Relaxed structures from a DFT study of N on O's site near the interface of amorphous Al2O3 on amorphous InGa3Zn2O8

They can include metastable forms and reference structures, such as a clean host or a free molecule. Learned potentials proposed many of the starting structures, and made any amorphous part.

A periodic cell (Al52Ga30In10NO157Zn20, charge +1), relaxed in r2SCAN:
270
Lattice="11 0 0 0 11 0 0 0 25.3497" pbc="T T T"
Ga 8.291 3.908 0.227
O 7.827 9.36 0.197
O 0.272 9.901 0.272
In 2.477 3.897 0.431
Zn 7.505 0.3 0.641
O 5.527 7.181 0.592
Zn 3.573 0.661 0.719
Ga 5.503 5.239 0.944
Ga 9.565 9.098 0.896
O 8.934 5.48 1.049
Ga 3.451 7.356 0.985
O 3.651 5.468 1.134
O 5.779 3.206 1.176
In 10.984 6.197 1.242
O 1.521 7.73 1.174
O 8.981 2.829 1.558
O 2.986 2.29 1.676
Zn 10.919 2.85 1.71
O 3.318 10.037 1.704
O 0.36 0.977 1.769
Zn 1.451 9.705 1.889
O 8.986 10.554 2.087
O 6.264 0.344 2.165
O 0.777 4.455 2.293
O 9.864 7.804 2.292
Ga 6.042 2.095 2.58
Zn 8.278 6.431 2.651
O 6.013 5.537 2.758
O 3.96 7.784 2.792
O 7.237 8.006 3.009
Ga 10.287 0.339 3.165
Zn 8.71 3.705 3.211
Ga 5.638 7.288 3.421
Ga 3.887 9.807 3.435
In 7.306 10.01 3.432
Ga 2.846 1.991 3.456
O 0.425 9.836 3.602
O 4.668 2.543 3.837
O 0.952 6.721 3.819
O 7.318 2.476 3.855
Zn 4.787 4.583 3.866
Ga 10.728 8.084 3.915
Ga 1.269 4.812 4.036
O 2.93 0.31 4.096
O 10.057 1.88 4.232
O 8.768 5.295 4.179
Zn 2.788 7.117 4.325
O 5.461 9.674 4.386
O 1.757 2.921 4.564
O 3.107 5.197 4.581
O 8.747 10.692 4.835
O 3.004 8.876 5.049
Ga 8.356 1.542 5.105
Zn 1.681 10.349 5.151
O 5.259 7.158 5.252
Ga 5.531 2.454 5.521
O 5.974 4.259 5.54
O 10.076 8.047 5.591
Zn 10.813 2.878 5.826
O 0.534 4.722 5.774
O 6.699 1.103 5.962
Ga 4.651 8.804 6.005
In 7.898 5.041 6.069
O 8.779 2.941 6.366
In 2.483 3.864 6.458
Zn 4.927 5.746 6.498
Zn 10.87 6.41 6.539
In 9.232 9.612 6.648
O 4.117 2.438 6.712
O 0.768 10.378 6.775
O 4.595 10.427 7.001
O 7.213 9.19 7.234
O 9.236 5.868 7.338
Ga 6.376 10.822 7.285
O 1.08 2.511 7.447
O 1.414 7.19 7.419
O 3.569 5.115 7.651
O 6.465 5.785 7.728
O 4.363 8.049 7.829
O 9.024 0.356 7.91
Ga 1.016 8.863 7.883
Zn 1.651 0.647 7.952
In 8.201 2.285 8.292
Ga 4.527 1.956 8.431
O 6.267 1.257 8.544
O 10.237 9.001 8.477
Zn 2.974 6.713 8.568
Ga 3.988 9.821 8.747
In 6.311 7.784 8.778
O 3.33 0.736 9.015
Zn 9.019 5.349 9.135
O 2.17 9.555 9.119
Ga 0.505 2.83 9.222
Ga 5.78 4.782 9.201
O 9.804 3.42 9.262
O 7.402 3.913 9.513
Ga 9.781 0.007 9.608
O 4.61 3.35 9.632
O 0.41 0.959 9.66
O 5.655 9.735 9.653
O 8.004 7.186 9.87
Ga 9.647 8.004 9.919
O 1.646 4.029 10.015
O 5.278 6.295 10.049
O 10.441 6.392 10.209
Zn 6.571 0.338 10.354
O 8.398 1.144 10.367
O 2.723 6.935 10.486
Zn 2.085 10.956 10.728
Ga 3.209 3.392 10.855
O 9.633 9.608 10.875
In 1.17 5.812 11.121
In 8.705 3.061 11.155
O 2.556 1.849 11.567
Ga 4.267 6.633 11.623
O 3.377 9.789 11.654
Zn 7.742 6.595 11.762
O 5.708 1.09 11.922
O 10.601 3.002 12.001
O 3.6 4.768 12.019
O 8.273 4.755 12.239
Ga 0.939 1.725 12.446
O 5.974 7.222 12.352
N 0.604 10.876 12.446
Zn 4.877 10.445 12.469
Ga 10.139 9.466 12.687
O 8.507 8.119 12.952
O 0.617 8.197 12.987
Ga 2.423 8.941 12.972
O 0.528 5.456 13.094
O 3.404 7.35 13.151
Ga 6.274 1.887 13.434
Al 10.836 3.913 13.523
O 8.138 2.066 13.643
O 6.07 3.696 13.634
Ga 6.761 8.282 13.629
O 1.556 10.597 13.581
Zn 4.201 4.297 13.733
Al 7.824 4.193 13.853
O 6.206 10.071 13.867
O 1.058 2.721 13.989
Al 0.616 6.856 14.16
O 9.577 10.214 14.349
O 9.482 4.087 14.634
O 7.437 5.658 14.825
O 3.119 9.19 14.825
Ga 9.149 0.98 14.854
Al 3.664 7.472 15.012
O 5.413 1.43 15.083
O 4.183 5.698 15.151
O 10.236 7.2 15.183
O 5.774 7.637 15.178
O 1.952 6.641 15.257
O 3.208 3.415 15.398
Al 1.923 10.358 15.397
Al 6.165 10.866 15.459
Al 9.863 8.952 15.601
Al 1.329 2.473 15.746
Al 5.85 5.815 15.708
Al 8.734 6.461 15.776
O 10.415 1.879 15.916
Al 2.46 5.034 15.863
O 7.814 0.297 16.018
O 2.201 0.976 15.959
O 0.752 4.2 16.112
O 8.275 8.235 16.096
O 0.448 9.601 16.125
Al 4.682 2.726 16.159
Al 9.839 3.587 16.413
O 5.787 4.108 16.505
O 5.55 9.749 16.639
Al 6.611 8.245 16.759
O 8.084 2.801 16.962
O 8.954 5.148 16.97
O 3.891 7.641 17.027
O 6.694 6.39 17.229
Al 7.31 4.329 17.399
O 2.706 10.15 17.387
Al 7.907 1.169 17.586
O 4.282 1.898 17.633
O 2.61 5.196 17.61
Al 4.158 9.27 17.606
O 1.513 2.487 17.793
Al 2.616 1.003 17.867
Al 0.947 9.544 17.857
Al 2.762 6.852 18.141
O 10.302 3.44 18.248
Al 1.151 4.285 18.252
O 1.392 7.911 18.303
O 6.494 0.545 18.412
O 10.227 9.067 18.425
O 9.365 0.801 18.505
O 6.865 8.525 18.509
O 0.882 0.177 18.615
Al 10.922 1.78 18.577
O 0.125 5.717 18.587
Al 9.486 5.016 18.993
Al 7.258 6.8 18.966
O 7.514 4.685 19.115
Al 10.728 7.404 19.061
Al 5.099 1.482 19.216
O 8.983 6.796 19.162
O 4.577 9.298 19.378
Al 9.493 10.287 19.454
O 3.352 0.834 19.604
Al 6.4 9.957 19.576
O 3.478 6.74 19.743
O 1.879 4.232 20.04
O 5.97 6.368 20.102
O 5.986 2.769 20.173
O 0.479 1.883 20.285
O 8.001 10.24 20.306
Al 1.011 0.148 20.517
Al 6.16 4.589 20.518
Al 4.874 7.735 20.548
O 5.558 0.323 20.632
O 2.093 9.713 20.591
O 9.843 4.668 20.708
Al 3.781 10.429 20.718
Al 2.964 5.435 20.8
O 0.179 7.427 20.773
O 10.46 10.367 20.878
Al 1.353 3.019 21.23
O 6.251 8.759 21.205
O 4.394 4.526 21.338
Al 6.603 1.632 21.55
Al 1.726 8.139 21.548
Al 0.114 5.76 21.607
O 3.659 8.28 21.801
O 8.284 2.326 21.939
O 1.895 6.252 21.941
Al 7.619 9.613 21.921
O 7.21 4.843 22.012
Al 8.867 4.166 22.094
O 2.731 2.423 22.228
O 1.05 0.408 22.319
O 0.527 3.995 22.411
O 3.895 10.906 22.527
Al 4.17 3.356 22.648
O 9.097 9.051 22.747
Al 10.648 10.207 22.656
O 7.01 0.11 22.765
O 5.644 2.41 22.851
O 9.828 5.932 22.863
O 0.846 8.831 23.047
Al 2.509 0.84 23.084
O 5.042 6.417 23.216
Al 6.592 5.764 23.396
Al 4.234 7.913 23.422
Al 9.296 7.446 23.549
Al 5.375 10.821 23.528
Al 8.713 1.712 23.559
O 10.006 0.535 23.937
O 9.297 3.56 23.89
O 7.593 7.122 23.961
O 5.472 9.115 24.004
Al 0.064 3.987 24.072
O 4.061 3.485 24.41
O 2.94 8.024 24.599
O 2.137 0.574 24.742
Al 5.704 2.577 24.756
O 6.658 4.61 24.79
Al 1.114 8.395 24.782
O 5.142 0.841 24.937
O 7.526 1.939 24.863
O 0.938 5.191 24.985
O 10.313 7.711 24.98
Al 6.62 8.201 25.017
O 0.553 2.621 25.09
Al 0.435 0.765 25.268

A periodic cell (Al52Ga30In10NO157Zn20, charge +5), relaxed in r2SCAN:
270
Lattice="11 0 0 0 11 0 0 0 25.3497" pbc="T T T"
Ga 8.237 3.886 0.206
O 7.809 9.39 0.192
O 0.252 9.904 0.285
In 2.446 3.868 0.426
O 5.444 7.115 0.36
Zn 7.342 0.294 0.616
Zn 3.562 0.691 0.714
Ga 5.475 5.219 0.919
Ga 9.54 9.126 0.899
O 8.851 5.487 1.01
Ga 3.412 7.298 0.953
O 3.623 5.429 1.141
O 5.823 3.239 1.183
In 10.926 6.19 1.216
O 1.503 7.716 1.159
O 8.936 2.86 1.594
O 2.989 2.306 1.712
Zn 10.87 2.876 1.706
O 0.356 1.012 1.752
O 3.268 10.169 1.831
Zn 1.451 9.652 1.87
O 8.963 10.547 2.127
O 6.227 0.377 2.222
O 0.708 4.481 2.323
O 9.815 7.793 2.276
Ga 6.022 2.134 2.608
Zn 8.211 6.46 2.6
O 5.986 5.561 2.729
O 3.965 7.8 2.713
O 7.159 8.054 2.893
Ga 10.29 0.37 3.108
Zn 8.623 3.796 3.189
Ga 5.606 7.303 3.396
In 7.299 10.025 3.44
Ga 2.808 2.016 3.488
Ga 3.889 9.954 3.518
O 0.371 9.823 3.557
O 0.915 6.746 3.84
O 7.273 2.526 3.915
O 4.641 2.59 3.867
Zn 4.764 4.631 3.876
Ga 10.656 8.072 3.897
Ga 1.226 4.852 4.053
O 8.707 5.369 4.183
Zn 2.77 7.148 4.186
O 2.919 0.405 4.311
O 10.063 1.83 4.252
O 5.462 9.75 4.452
O 1.737 2.979 4.605
O 3.087 5.247 4.618
O 3.009 8.872 4.993
Zn 1.554 10.21 5.048
O 8.62 10.716 4.95
Ga 8.359 1.588 5.101
O 5.295 7.179 5.236
Ga 5.5 2.509 5.539
O 5.934 4.302 5.613
O 10.118 8.131 5.615
Zn 10.869 2.863 5.782
O 0.514 4.773 5.825
Ga 4.631 8.797 5.971
O 6.725 1.264 6.139
In 7.909 5.083 6.085
O 8.831 2.982 6.37
In 2.458 4.009 6.489
Zn 4.912 5.818 6.522
Zn 10.9 6.5 6.564
In 9.182 9.638 6.692
O 4.05 2.365 6.773
O 1.123 10.497 6.844
O 4.535 10.447 6.995
Zn 2.448 0.88 7.127
O 7.183 9.246 7.298
Ga 6.321 10.85 7.268
O 1.171 2.449 7.396
O 9.236 5.968 7.382
O 1.426 7.242 7.534
O 3.607 5.134 7.744
O 6.474 5.852 7.754
O 4.375 8.041 7.791
Ga 1.133 8.986 7.906
O 9.169 0.351 8.076
In 8.187 2.209 8.225
O 10.308 8.968 8.383
Ga 4.645 1.98 8.51
Zn 2.979 6.764 8.637
O 6.305 1.161 8.68
Ga 4.017 9.776 8.732
In 6.306 7.818 8.78
O 3.367 0.766 8.944
Zn 9.145 5.101 9.036
Ga 0.568 2.59 9.138
Ga 5.82 4.816 9.176
O 9.851 3.205 9.257
O 2.287 9.417 9.273
O 7.452 3.895 9.45
O 4.712 3.357 9.706
Ga 9.682 7.851 9.669
O 5.569 9.649 9.752
Ga 9.783 10.989 9.807
O 7.958 7.323 9.928
O 1.654 3.884 9.965
O 5.075 6.28 9.998
O 0.395 0.97 10.16
O 10.337 6.23 10.233
Zn 2.263 0.1 10.452
Zn 6.449 0.228 10.55
O 8.357 0.967 10.642
O 2.458 6.992 10.733
Ga 3.247 3.36 10.819
O 9.881 9.374 10.847
In 1.024 5.513 11.146
In 8.732 2.961 11.152
O 2.644 1.82 11.594
Zn 7.757 6.431 11.638
Ga 4.356 6.434 11.701
O 2.941 9.988 11.884
O 10.636 3.122 12.041
O 3.441 4.743 12.029
O 5.416 0.902 12.051
Ga 2.292 8.335 12.08
O 8.244 4.664 12.196
Ga 0.976 1.854 12.281
O 6.044 6.973 12.37
Ga 9.912 8.788 12.577
O 0.55 10.979 12.783
O 0.594 8.094 12.991
Zn 4.439 10.352 12.954
O 3.542 7.406 13.095
O 8.452 7.901 13.098
O 0.501 5.45 13.207
N 10.423 10.66 13.254
Ga 6.024 1.94 13.372
O 5.861 3.768 13.528
Ga 6.643 8.177 13.597
O 9.688 0.516 13.688
O 7.849 2.266 13.693
Al 10.904 3.875 13.674
Al 7.69 4.148 13.782
Zn 4.026 4.269 13.777
O 6.197 9.962 13.83
O 1.108 2.607 13.966
Al 0.62 6.839 14.299
O 9.446 3.856 14.672
O 7.437 5.604 14.787
O 3.323 9.349 14.753
Al 3.709 7.57 14.961
O 5.4 1.391 15.099
Ga 8.854 1.776 15.219
O 4.169 5.725 15.152
O 5.787 7.599 15.18
O 2.032 6.768 15.281
Al 6.249 10.834 15.383
O 3.213 3.419 15.468
O 10.299 7.09 15.451
Al 1.459 2.485 15.731
Al 5.85 5.774 15.7
Al 2.203 10.24 15.688
Al 8.63 6.447 15.831
O 7.905 0.268 15.937
O 2.253 0.939 15.945
O 0.811 4.296 15.872
Al 2.517 5.126 15.913
O 10.527 1.989 16.131
O 8.347 8.266 16.148
Al 4.706 2.689 16.201
O 0.594 9.545 16.157
Al 10.084 8.639 16.422
Al 10.142 3.792 16.451
O 5.817 4.087 16.495
O 5.642 9.746 16.596
Al 6.652 8.247 16.755
O 8.008 2.618 16.873
O 8.966 5.072 16.924
O 3.979 7.654 17.09
O 6.819 6.388 17.153
Al 7.373 4.202 17.367
O 2.827 10.12 17.428
Al 7.862 1.007 17.61
O 4.31 1.886 17.689
O 1.584 2.566 17.742
O 2.633 5.224 17.665
Al 4.326 9.272 17.669
Al 2.662 1.053 17.935
Al 1.16 9.523 18.01
O 10.324 3.45 18.256
Al 2.919 6.857 18.268
O 1.449 7.839 18.349
O 10.252 8.985 18.255
O 6.466 0.452 18.443
O 9.375 0.704 18.447
Al 10.904 1.759 18.418
O 0.933 0.205 18.52
Al 1.286 4.27 18.454
O 6.882 8.494 18.507
O 0.161 5.643 18.6
Al 7.288 6.781 18.937
Al 9.495 4.955 19.04
O 7.584 4.581 19.071
O 9.028 6.764 19.09
Al 10.797 7.293 19.098
Al 5.105 1.408 19.287
O 4.619 9.366 19.389
Al 9.486 10.225 19.423
O 3.342 0.802 19.665
Al 6.383 9.875 19.653
O 3.568 6.696 19.895
O 1.936 4.201 20.14
O 6.056 6.276 20.078
O 0.484 1.892 20.175
O 6.008 2.728 20.174
O 8.026 10.175 20.302
O 2.026 9.659 20.432
Al 1.036 0.177 20.454
Al 6.214 4.515 20.509
O 5.612 0.294 20.703
O 9.854 4.672 20.745
O 0.18 7.393 20.793
Al 3.761 10.279 20.762
O 10.512 10.308 20.785
Al 3.001 5.396 20.93
Al 5.02 7.473 20.958
O 6.311 8.715 21.241
Al 1.308 2.955 21.267
O 4.441 4.476 21.412
Al 6.646 1.609 21.546
Al 1.722 8.144 21.543
Al 0.125 5.742 21.679
O 3.638 8.468 21.793
O 8.297 2.325 21.933
O 7.215 4.822 22.013
O 1.911 6.274 22
Al 7.661 9.606 21.951
Al 8.871 4.153 22.133
O 1.054 0.412 22.24
O 2.701 2.4 22.246
O 0.522 3.984 22.431
O 3.887 10.919 22.543
Al 10.662 10.206 22.61
Al 4.171 3.256 22.654
O 5.125 6.695 22.739
O 9.145 9.043 22.731
O 7.109 0.121 22.805
O 5.626 2.283 22.865
O 9.823 5.921 22.899
O 0.867 8.86 23.03
Al 2.487 0.816 23.079
Al 6.547 5.817 23.324
Al 4.219 8.079 23.432
Al 8.683 1.654 23.548
Al 5.402 10.93 23.504
Al 9.281 7.442 23.556
O 10.032 0.53 23.897
O 9.284 3.547 23.902
O 7.558 7.157 23.919
O 5.479 9.21 24.013
Al 0.038 3.98 24.092
O 4.059 3.465 24.407
O 2.922 8.018 24.586
O 2.123 0.551 24.736
O 6.564 4.627 24.703
Al 5.71 2.601 24.768
Al 1.083 8.4 24.771
O 7.524 1.97 24.87
O 5.185 0.847 24.998
O 0.919 5.189 24.994
O 10.296 7.722 24.978
Al 6.61 8.237 24.998
O 0.559 2.621 25.097
Al 0.424 0.764 25.265

A periodic cell (Al52Ga30In10NO157Zn20, charge +5), relaxed in HSE06:
270
Lattice="11 0 0 0 11 0 0 0 25.3497" pbc="T T T"
Ga 8.25 3.913 0.185
O 7.807 9.388 0.192
O 5.457 7.12 0.315
O 0.256 9.907 0.282
In 2.47 3.859 0.382
Zn 7.233 0.266 0.558
Zn 3.557 0.693 0.701
Ga 5.487 5.228 0.893
Ga 3.419 7.291 0.912
Ga 9.539 9.132 0.906
O 8.851 5.513 0.987
O 3.636 5.426 1.066
O 1.508 7.708 1.125
O 5.83 3.234 1.169
In 10.92 6.196 1.185
O 8.952 2.895 1.562
O 0.344 1.03 1.721
O 2.977 2.32 1.7
Zn 10.887 2.9 1.659
Zn 1.463 9.628 1.863
O 3.267 10.194 1.851
O 6.243 0.385 2.232
O 8.983 10.512 2.167
O 0.661 4.516 2.335
O 9.839 7.792 2.273
Ga 6.044 2.142 2.603
Zn 8.225 6.475 2.6
O 5.974 5.574 2.699
O 3.968 7.784 2.662
O 7.165 8.063 2.906
Ga 10.312 0.379 3.084
Zn 8.625 3.787 3.176
Ga 5.602 7.319 3.363
In 7.31 10.029 3.445
Ga 2.813 2.043 3.481
Ga 3.891 10.011 3.532
O 0.389 9.837 3.555
O 7.292 2.518 3.906
O 4.653 2.598 3.856
Zn 4.773 4.641 3.865
O 0.925 6.779 3.869
Ga 10.661 8.095 3.902
Ga 1.22 4.886 4.045
Zn 2.791 7.163 4.149
O 8.685 5.36 4.171
O 2.909 0.44 4.316
O 10.059 1.792 4.27
O 5.465 9.764 4.44
O 1.735 3.001 4.592
O 3.086 5.252 4.588
O 3.021 8.896 4.955
O 8.559 10.709 5.011
Ga 8.349 1.578 5.113
Zn 1.561 10.216 5.061
O 5.261 7.191 5.199
Ga 5.477 2.519 5.543
O 5.939 4.305 5.603
O 10.116 8.166 5.619
Zn 10.854 2.882 5.772
O 0.515 4.784 5.815
Ga 4.626 8.809 5.95
In 7.907 5.061 6.063
O 6.702 1.293 6.151
O 8.822 2.964 6.383
In 2.446 4.015 6.459
Zn 4.919 5.83 6.502
Zn 10.893 6.518 6.571
In 9.173 9.642 6.729
O 4.038 2.377 6.774
O 1.14 10.477 6.865
O 4.541 10.45 6.987
Zn 2.404 0.901 7.169
O 9.221 5.935 7.345
O 7.183 9.271 7.337
Ga 6.317 10.867 7.263
O 1.158 2.477 7.417
O 1.404 7.252 7.58
O 3.59 5.136 7.694
O 6.452 5.873 7.756
O 4.362 8.058 7.766
Ga 1.117 8.99 7.959
O 9.173 0.366 8.14
In 8.181 2.221 8.248
O 10.291 8.957 8.409
Ga 4.636 1.989 8.503
Zn 2.984 6.749 8.618
O 6.294 1.17 8.686
Ga 4.007 9.783 8.709
In 6.274 7.833 8.777
O 3.367 0.771 8.946
Zn 9.069 5.156 9.035
Ga 0.549 2.644 9.149
Ga 5.791 4.841 9.171
O 9.83 3.239 9.273
O 2.293 9.437 9.307
O 7.424 3.915 9.437
O 4.678 3.38 9.68
Ga 9.627 7.894 9.714
O 5.533 9.649 9.757
Ga 9.749 0.046 9.887
O 7.915 7.307 9.913
O 1.63 3.938 9.979
O 4.993 6.3 9.971
O 0.37 1.042 10.234
O 10.272 6.263 10.257
Zn 2.289 0.125 10.482
Zn 6.401 0.237 10.566
O 8.326 1.024 10.681
Ga 3.23 3.407 10.812
O 2.386 6.992 10.793
O 9.815 9.412 10.893
In 8.758 3.001 11.163
In 0.931 5.525 11.164
O 2.61 1.869 11.575
Zn 7.728 6.419 11.653
Ga 4.309 6.453 11.699
O 3.502 4.74 12.046
O 2.739 10.069 12.039
O 5.387 0.848 12.105
O 10.656 3.252 12.065
Ga 2.235 8.353 12.106
Ga 0.917 1.902 12.207
O 8.188 4.638 12.211
O 5.996 6.954 12.365
Ga 9.855 8.796 12.613
O 10.922 0.238 12.834
O 8.411 7.814 13.046
O 0.546 8.144 13.034
O 3.533 7.463 13.097
Zn 4.349 10.344 13.053
O 0.522 5.481 13.235
Ga 6.084 1.858 13.401
O 5.923 3.675 13.606
Ga 6.63 8.151 13.586
O 7.93 2.164 13.657
N 10.13 0.258 13.776
Al 10.984 3.9 13.769
Al 7.727 4.093 13.809
Zn 4.1 4.237 13.772
O 6.196 9.931 13.858
O 1.093 2.526 13.953
O 9.58 10.167 13.991
Al 0.624 6.872 14.318
O 9.456 3.796 14.68
O 7.464 5.557 14.813
O 3.361 9.352 14.791
Al 3.723 7.558 14.967
O 5.429 1.352 15.125
O 4.182 5.707 15.137
Ga 8.936 1.738 15.197
O 5.803 7.565 15.186
O 2.048 6.762 15.279
Al 6.283 10.803 15.407
O 3.225 3.399 15.455
O 10.304 7.106 15.462
Al 1.479 2.457 15.721
Al 5.864 5.746 15.697
Al 2.225 10.223 15.723
O 0.796 4.271 15.764
Al 8.642 6.445 15.841
O 7.931 0.287 15.946
Al 2.527 5.107 15.885
O 2.281 0.921 15.961
O 10.569 1.969 16.176
Al 4.722 2.67 16.198
O 8.35 8.25 16.164
O 0.625 9.53 16.181
Al 10.086 8.662 16.41
Al 10.133 3.76 16.463
O 5.826 4.068 16.508
O 5.667 9.717 16.613
Al 6.659 8.213 16.76
O 8.072 2.648 16.864
O 9.004 5.079 16.931
O 3.982 7.636 17.086
O 6.835 6.352 17.154
Al 7.393 4.223 17.353
O 2.848 10.107 17.449
Al 7.886 1.039 17.605
O 2.605 5.212 17.636
O 4.323 1.882 17.691
O 1.608 2.573 17.724
Al 4.342 9.247 17.67
Al 2.681 1.051 17.934
Al 1.175 9.515 18.026
O 10.37 3.462 18.26
Al 2.911 6.838 18.254
O 10.261 8.991 18.25
O 6.492 0.464 18.43
O 9.392 0.718 18.444
Al 10.929 1.757 18.383
O 1.456 7.833 18.359
O 0.95 0.205 18.509
Al 1.288 4.258 18.47
O 6.87 8.457 18.51
O 0.181 5.645 18.624
Al 7.301 6.754 18.941
Al 9.512 4.963 19.035
O 7.6 4.588 19.063
O 9.04 6.763 19.084
Al 10.802 7.297 19.098
Al 5.125 1.399 19.279
O 4.631 9.357 19.387
Al 9.502 10.236 19.407
Al 6.395 9.862 19.64
O 3.364 0.794 19.659
O 3.585 6.676 19.873
O 1.963 4.193 20.137
O 6.068 6.263 20.083
O 0.511 1.897 20.151
O 6.022 2.724 20.172
O 8.039 10.156 20.276
Al 1.042 0.182 20.44
O 2.024 9.659 20.416
Al 6.224 4.508 20.511
O 5.638 0.289 20.69
O 9.856 4.675 20.742
Al 3.762 10.271 20.743
O 0.176 7.402 20.794
O 10.517 10.322 20.774
Al 3.018 5.395 20.926
Al 5.029 7.474 20.938
O 6.321 8.714 21.227
Al 1.323 2.953 21.256
O 4.453 4.467 21.417
Al 6.669 1.603 21.529
Al 1.72 8.145 21.531
Al 0.131 5.744 21.664
O 3.64 8.467 21.768
O 8.306 2.33 21.929
Al 7.673 9.603 21.928
O 7.221 4.817 22.014
O 1.915 6.279 21.974
Al 8.879 4.156 22.128
O 1.057 0.417 22.223
O 2.706 2.393 22.24
O 0.533 3.987 22.412
O 3.889 10.916 22.519
Al 4.187 3.228 22.636
Al 10.666 10.211 22.595
O 5.13 6.706 22.721
O 9.155 9.046 22.712
O 7.134 0.12 22.781
O 5.623 2.229 22.853
O 9.84 5.922 22.894
O 0.871 8.868 23.018
Al 2.489 0.807 23.06
Al 6.549 5.827 23.311
Al 4.231 8.097 23.409
Al 8.691 1.656 23.54
Al 9.295 7.448 23.538
Al 5.414 10.956 23.455
O 10.042 0.533 23.879
O 9.295 3.551 23.891
O 7.57 7.166 23.885
O 5.495 9.229 23.977
Al 0.05 3.978 24.07
O 4.079 3.434 24.386
O 2.934 8.04 24.565
O 2.13 0.544 24.717
O 6.572 4.635 24.691
O 7.526 1.971 24.849
Al 5.726 2.591 24.761
Al 1.085 8.413 24.758
O 5.21 0.825 24.992
O 0.925 5.168 24.993
O 10.299 7.736 24.964
Al 6.619 8.244 24.959
O 0.582 2.618 25.064
Al 0.43 0.762 25.246
